Calculated properties

formula & space group & system & method & remark & result \\
\hline
reaction Ir(CH2CHCHCH2)(Cp)* → Ir(Cp)* + CH2CHCHCH2* on Ir(111) precovered with 5.6 NH per nm² & - & 1.61 nm² cell & harmonic transition-state theory on r2SCAN+rVV10//rev-vdW-DF2 & the same calculation in rev-vdW-DF2 missed its lab check on clean surfaces' barriers; the layer rearranges into a lower form than its reference; the layer has a lower arrangement that the search missed; counts from the reactant's rearranged layer; the top may be too high, as its layer is in a higher form than the reactant's; the search may have missed a lower arrangement of the layer; DFT didn't follow the whole path; may be too fast, as any rise to the separated fragments isn't counted & log10 of the forward rate constant in s⁻¹ at 200 °C -11.2; log10 of the forward rate constant in s⁻¹ at 300 °C -6.8; log10 of the forward rate constant in s⁻¹ at 400 °C -3.8 \\
amorphous indium gallium zinc oxide with an atomic ratio of In:Ga:Zn = 2:3:1 & - & O atom (neighbours Ga at 1.94 Å (which has 4 O), Ga at 2.00 Å (4 O), In at 2.16 Å (6 O), In at 2.52 Å (6 O); 1.98 Å from the defect) at an O vacancy (charge 0; the missing O was bonded to 1 In and 2 Ga; nearest metals In at 1.6 Å, Ga at 1.8 Å, Ga at 2.1 Å, In at 2.9 Å and In at 3.6 Å) & HSE06 on r2SCAN geometries & such values missed their lab check; a learned potential made the glass & ¹⁷O QCC (C_Q) -3.48 MHz; η_Q 0.81 \\
gallium arsenide & - & Mo_Ga defect, in its lowest form at each charge & DFT-HSE06 & the spin is unsure & (+/0) thermodynamic transition level above the valence band edge 0.80 eV; pressure coefficient of the (+1/0) transition level relative to the valence band maximum -14 meV/GPa; pressure coefficient of the depth of the (+1/0) charge transition level below the conduction band edge 131 meV/GPa \\
Mo(C₆H₆)₂(NH₃)_ads → Mo(C₆H₆)(NH₃)_ads + C₆H₆_ads on Mo₂N(001) (β phase, Mo/N surface termination) & - & - & harmonic transition-state theory on r2SCAN+rVV10//rev-vdW-DF2 & the same calculation in rev-vdW-DF2 missed its lab check on barriers; an adsorbate's ring lies on the surface, and has nearly left its metal; close to its periodic image, so may depend on the cell's size & log10 of the reverse rate constant in s⁻¹ at 300 °C, per site at unit coverages 2.9 \\
SiO2 on Si0.75Ge0.25(110) strained to Si & - & Si atom (bonded to 2 O at 1.60 to 1.62 Å, 1 Cl at 2.03 Å and 1 Si at 2.32 Å; bonded to the added Cl; 1.3 Å into the amorphous SiO2 from the interface) at a Si dangling bond (backed by two O and one Si) with added Cl (charge 0; 1.8 Å into the amorphous SiO2 from the interface) in a stack & r2SCAN ΔSCF on HSE06 geometries & atoms' shifts narrowly missed their lab check; one small model of the interface; the frozen core made Si's shifts 12% too large in test molecules & E_B(Si 2p, with defect) − E_B(Si 2p, same atom without defect) 0.62 eV \\
O₃* → O₂* + O* on Ru(0001) precovered with 2.9 PF₃/nm² & - & 1.02 nm² cell & harmonic transition-state theory on r2SCAN+rVV10//rev-vdW-DF2 & the same calculation in rev-vdW-DF2 missed its lab check on clean surfaces' barriers; an adsorbed state may be short-lived; no saddle was found on the path & log10 of the reverse rate constant in s⁻¹ at 300 °C, per site at unit coverages -45.3 \\
amorphous gallium zinc oxide with an atomic Ga:Zn ratio of 1:1 & - & O atom (bonded to 2 Ga and 1 Zn; 2.74 Å from the defect) at an O vacancy (charge +2; the missing O was bonded to 2 Ga and 1 Zn; nearest metals Ga at 2.7 Å, Ga at 3.2 Å, Ga at 3.3 Å, Zn at 3.4 Å and Ga at 3.5 Å) & LAK on r2SCAN geometries & such values missed their lab check; a learned potential made the glass; includes a lasting rearrangement of the glass & ¹⁷O QCC (C_Q) 4.49 MHz \\
monoclinic zirconia & P2₁/c & nearest-neighbor Hf_Zr–Ge_Zr pair, charge -1, spin 1/2, about C1 symmetry, nucleus: O with 1 Ge at 1.84 Å and 2 Zr at 2.10 to 2.18 Å, 1.84 Å from the atom with the most spin & PBEsol on HSE06 geometries & this charge is never the stable one & isotropic ¹⁷O HFCC -57.2 MHz; A_dip(¹⁷O) (A∥ = A_iso + 2A_dip) -12.1 MHz; ¹⁷O NQCC -4.42 MHz; spin-up minus spin-down electron count in the atom's Voronoi cell 0.078 electrons \\
rutile TiO₂ codoped with 2 In_Ti and 1 W_Ti per 16 f.u. & - & lowest arrangement found, stress-free, space group P1, the ideal rutile cell's axes a ≤ b & PBEsol on r2SCAN+rVV10 geometries & not checked against measurements; the rutile cell can't hold a distortion that may lower it & avg. Ti Born effective charge (BEC, aa component) 5.91 e; mean Born effective charge Z*_bb of Ti 5.94 e; mean Z*_cc(Ti) 7.18 e; avg. In Born effective charge (BEC, aa component) 3.89 e; mean Born effective charge Z*_bb of In 3.86 e; mean Z*_cc(In) 3.98 e \\
amorphous indium gallium oxide with an atomic In:Ga ratio of 1:5 & - & H atom (neighbours Ga at 1.61 Å (which has 5 O); nearest O at 2.61 and 2.73 Å) at an O vacancy holding one H (charge 0; as H on metal; the missing O was bonded to 3 Ga; nearest metals Ga at 2.1 Å, Ga at 2.3 Å, Ga at 2.5 Å, Ga at 3.2 Å and In at 3.4 Å) & LAK on r2SCAN geometries & not checked against measurements; a learned potential made the glass; this form is never the stable one in HSE06 & ¹H isotropic hyperfine coupling constant 3.1 MHz; principal value of A(¹H) with the smallest magnitude 2.2 MHz; second-strongest principal hyperfine coupling to the hydrogen-1 nucleus 2.2 MHz; ¹H HFCC (largest-magnitude principal component) 5.0 MHz \\
Ge(111), with one H on each top Ge atom & - & etch step (*Ge)SiHCl2 + H(g) → *Ge• + SiH2Cl2(g) (H• breaking the last Si-Ge back bond, from the Si side), 1.25 nm² cell & RPBE//r2SCAN+rVV10 & r2SCAN+rVV10 missed its lab check on barriers; any barrier to the etchant's arrival is left out; its electronic state is in doubt; semilocal DFT tends to lower or remove radicals' barriers; the saddle covers only a later part of the step; the saddle covers only part of the step & reverse barrier from the adsorbed products 0.96 eV \\
Ni₂Al₃ & P3̄m1 & vacancy-assisted Au migration, on Ni's site, paired with a vacancy of Ni & RPBE on r2SCAN geometries & not checked against measurements; the whole cell distorts, so it may depend on the cell's size; an upper bound; activation energies built on it missed their lab check & migration barrier E_m (∥ [001]) 2.54 eV; upper bound on the migration barrier for three-dimensional diffusion 2.66 eV; highest transition-state energy among the impurity hops, referenced to the ground-state impurity–vacancy complex 2.20 eV \\
reaction of OH⁻ with Si(CF₃)(OH)₂-OSiH₃ in water that breaks the Si-O bond (cluster model of a low-k film or silane monolayer) & - & 3 further explicit waters, etchant at 1 mol/L, associative path & ωB97M-V/C-PCM//B3LYP-D4 & this method missed its lab check & Gibbs free energy of the reactant complex relative to the separated reactants at 25 °C -40.4 kJ/mol; relative Gibbs free energy of TS1 (Si-O bond forming and 2 H transfers, 25 °C, separated reactants set to zero) 0.8 kJ/mol; ΔG of the adduct intermediate with respect to the separate reactants at 25 °C -51.2 kJ/mol; ΔG_TS2 relative to the free reactants (Si-O breaking, T = 25 °C) -7.9 kJ/mol; Gibbs free energy change from the separated reactants to the product complex at 25 °C -32.7 kJ/mol \\
amorphous Ga-Zn oxide (Ga:Zn = 1:2) & - & Zn atom (bonded to 4 O; 3.75 Å from the defect) at an O vacancy (charge 0; the missing O was bonded to 1 Ga and 3 Zn; nearest metals Zn at 1.4 Å, Zn at 1.8 Å, Zn at 1.8 Å, Ga at 3.2 Å and Zn at 3.2 Å) & LAK on r2SCAN geometries & such values missed their lab check; a learned potential made the glass; includes a lasting rearrangement of the glass & electric quadrupole interaction constant C_Q(⁶⁷Zn) 34.3 MHz \\
amorphous indium gallium oxide with an atomic In:Ga ratio of 1:2 & - & O atom (bonded to 2 In and 1 Ga at 1.78 to 2.13 Å), defect-free, quenched sample 3 & r2SCAN with semicore states & such values missed their lab check; a learned potential made the glass & ¹⁷O QCC (C_Q) 6.37 MHz \\
TiN(001)/a-SiO₂/TiN(001) MIM structure with 1.7 added oxygen atoms per nm² & - & O atom (bonded to 2 Si at 1.64 to 1.76 Å and 1 Ti at 2.17 Å; 3.0 Å from the defect's centre; 2.1 Å into the amorphous SiO2 from the electrode's outer plane) at H on O's site (2.0 Å into the amorphous SiO2 from the electrode's outer plane) in a stack & PBEsol ΔSCF on r2SCAN geometries & atoms' shifts narrowly missed their lab check; one small model of the interface; the shift's zero is unsure by a few tenths of an eV & O 1s CLS vs. the mean BE 3–5.5 Å from the metal in defect-free a-SiO₂ 0.02 eV; initial-state term of ΔE_B(O 1s) relative to the mean E_B at 3–5.5 Å from the metal in defect-free amorphous SiO₂ 0.85 eV; final-state binding-energy shift ΔE_final of O 1s w.r.t. the site average in pristine a-SiO₂ at a distance of 3 to 5.5 Å from the metal -0.83 eV \\